First-principles data

We ran r²SCAN on triclinic HfZr₂CrC₄ (hafnium zirconium chromium carbide) (P1, #1) (Cm order) and found that its density is 8.002 g/cm3 and its mean NN distance is 2.246 Å.
When monoclinic Ca₂N₂Br (C2/c, #15) is calculated with r²SCAN, the density is 3.447 g/cm3, the mean NN distance is 2.029 Å, the lattice constant a is 14.39 Å, the unit-cell parameter b is 3.963 Å, the lattice parameter c is 6.507 Å and the conventional unit cell angle β is 102.5 degrees.
When monoclinic intermetallic Au₄In₃Sn₃ (P2/c, #13) is calculated with r²SCAN, the density is 10.31 g/cm3, the mean NN distance is 2.800 Å, the lattice constant a is 6.747 Å, the unit-cell parameter b is 8.983 Å, the lattice parameter c is 7.918 Å and the conventional unit cell angle β is 92.08 degrees.
We ran GGA-PBEsol on CuSbTe2 (Cmmm) and found that its density is 7.495 g/cm3, its mean NN distance is 2.761 Å, its lattice constant a is 5.826 Å, its unit-cell parameter b is 8.337 Å, its lattice parameter c is 4.019 Å and its average distance from the Cu site to its 6 nearest neighbors is 2.777 Å.
We ran HSE06 on cubic Ca₂ScAsO₆ (Fm3̄m, #225) and found that its density is 4.317 g/cm3, its mean NN distance is 2.015 Å, its lattice constant a is 7.694 Å and its average distance from the As site to its 6 nearest neighbors is 1.810 Å.
When orthorhombic SnH₃Cl (Cmc2₁, #36) is calculated with HSE06+D3, the density is 2.752 g/cm3, the mean NN distance is 1.851 Å, the lattice constant a is 7.904 Å, the unit-cell parameter b is 5.685 Å, the lattice parameter c is 8.442 Å and the average distance from the Sn site to its 3 nearest neighbors is 1.688 Å.
We ran r²SCAN on Pt5PbGe (P4/mmm) and found that its density is 17.64 g/cm3, its mean NN distance is 2.610 Å, its lattice constant a is 4.036 Å, its lattice parameter c is 7.255 Å and its average distance from the Pb site to its 12 nearest neighbors is 2.908 Å.
We ran HSE06 on rhombohedral Ag₃NbS₃Te (R3m, #160) and found that its density is 4.492 g/cm3, its mean NN distance is 2.441 Å, its lattice constant a is 8.983 Å, its lattice parameter c is 10.16 Å and its average distance from the Nb site to its 3 nearest neighbors is 2.303 Å.
When tetragonal ordered Hf₀.₇₅Ti₀.₂₅O₂ (I4̄2m, #121) is calculated with HSE06, the density is 9.053 g/cm3, the mean NN distance is 1.970 Å, the lattice constant a is 5.010 Å, the lattice parameter c is 10.40 Å and the average distance from the Ti site to its 4 nearest neighbors is 1.842 Å.
When FePd8 (I4/mmm) is calculated with r²SCAN, the density is 11.36 g/cm3, the mean NN distance is 2.707 Å, the lattice constant a is 8.259 Å, the lattice parameter c is 3.887 Å and the average distance from the Pd site to its 12 nearest neighbors is 2.756 Å.
We ran GGA-PBEsol on hexagonal Ti₂Co₃Ge (titanium cobalt germanide) (P6₃/mmc, #194) and found that its density is 7.762 g/cm3, its mean NN distance is 2.433 Å, its lattice constant a is 4.798 Å, its lattice parameter c is 7.406 Å and its average distance from the Ti site to its 16 nearest neighbors is 2.788 Å. As measured, Ti2Co3Ge (P63/mmc) has a = 4.867, c = 7.59 Å (MgZn2 type, x-ray diffraction).
We ran r²SCAN on tetragonal Y₂CoPt₃Si₄ (yttrium cobalt platinum silicide) (P4̄m2, #115) and found that its density is 9.331 g/cm3, its mean NN distance is 2.553 Å, its lattice constant a is 4.101 Å, its lattice parameter c is 9.887 Å and its average distance from the Co site to its 4 nearest neighbors is 2.403 Å.
We ran HSE06 on trigonal AgScSe₂ (silver scandium selenide) (P3m1, #156) and found that its density is 5.381 g/cm3, its mean NN distance is 2.641 Å, its lattice constant a is 3.955 Å, its lattice parameter c is 7.081 Å and its average distance from the Sc site to its 6 nearest neighbors is 2.722 Å. As measured, AgScSe2 (orthorhombic, AgErSe2 type, P212121) has a density of 5.33 g/cm³ (X-ray density).
When monoclinic ordered Hf₀.₂₅Ti₀.₇₅Se₂ (C2/m, #12) is calculated with r²SCAN, the density is 5.805 g/cm3, the mean NN distance is 2.523 Å, the lattice constant a is 11.59 Å, the unit-cell parameter b is 7.272 Å, the lattice parameter c is 6.475 Å and the conventional unit cell angle β is 90.10 degrees.
When trigonal intermetallic NiSn₄ (P3₁21, #152) is calculated with r²SCAN, the density is 7.734 g/cm3, the mean NN distance is 2.736 Å, the lattice constant a is 6.769 Å, the lattice parameter c is 8.662 Å and the average distance from the Ni site to its 8 nearest neighbors is 2.745 Å.
We ran r²SCAN on orthorhombic intermetallic Mg₄PtRh (Cmmm, #65) and found that its density is 6.362 g/cm3, its mean NN distance is 2.676 Å, its lattice constant a is 4.432 Å, its unit-cell parameter b is 10.51 Å, its lattice parameter c is 4.431 Å and its average distance from the Pt site to its 8 nearest neighbors is 2.678 Å.